First-principles data

crystal  space group  theory  energy relative to the composition-weighted average of TiCoSb and TiIrSb in their F-43m forms [meV per atom]
Ti₂CoIrSb₂  P-4m2, #115  r²SCAN  19.64